Calculated properties

When In2TeSe4 (P-1, triclinic) is calculated with r2SCAN+rVV10, the mass density is 5.80 g/cc and the cohesive energy per atom is 3.09 eV/atom.
We ran r2SCAN on ZrGe2N4 (P21/m) and found that its mass density is 5.02 g/cc, its energy relative to competing phases is 126 meV atom⁻¹ and its cohesive energy per atom is 5.24 eV/atom.
We ran r2SCAN on Zr2RuO6 (Pca2_1, orthorhombic) and found that its mass density is 6.12 g/cc, its energy relative to competing phases is 85 meV atom⁻¹ and its cohesive energy per atom is 6.67 eV/atom.
We ran r2SCAN on Nb3V2Ge (P1, triclinic) and found that its mass density is 7.86 g/cc, its energy relative to competing phases is 63 meV atom⁻¹, its cohesive energy per atom is 5.64 eV/atom and its density of states at the Fermi level is 0.78 per eV per atom.